Crystal; System; Theory; Remark; ΔE_seg(L6→L2), negative for favourable segregation [eV]
Cl-covered Si(110); neutral N atom on Si's site, 1.25 nm² cell; HSE06-D3(BJ)//r2SCAN+rVV10; "r2SCAN+rVV10 missed its lab check; includes a rearrangement of the surface; includes the strain of a crowded layer; its electronic state is in doubt"; -0.71